Calculations on MgIn2Se4 [P-42m] with r2SCAN, of the electrons alone, at long wavelengths yield a refractive index of 2.439 and a birefringence of 0.079.
With r2SCAN, of the electrons alone, at long wavelengths, we obtain for AlNaO2 [I-42d] a refractive index of 1.588 and a birefringence of 0.026. In the lab, AlNaO2 (Pna21) shows a refractive index of 1.566 (at 589 nm).
With r2SCAN, of the electrons alone, at long wavelengths, we obtain for SrAs2O6 [P-31m] a refractive index of 1.808 and a birefringence of 0.156.
With r2SCAN, of the electrons alone, we obtain for HfTl2F6 [P-3m1] a refractive index of 1.698 and a birefringence of 0.037.
Calculations on orthorhombic W3Lu2O12 with r2SCAN, of the electrons alone, at long wavelengths yield a refractive index of 1.660 and a birefringence of 0.021.
With PBEsol, of the electrons alone, at long wavelengths, we obtain for SbBO3 [P2_1/c] a refractive index of 1.953 and a birefringence of 0.336.
With r2SCAN, of the electrons alone, at long wavelengths, we obtain for double perovskite LuCa2SbO6 a refractive index of 1.940 and a birefringence of 0.017.
With r2SCAN, of the electrons alone, at long wavelengths, we obtain for ZnLi2F4 [Cmmm] a refractive index of 1.444 and a birefringence of 0.052.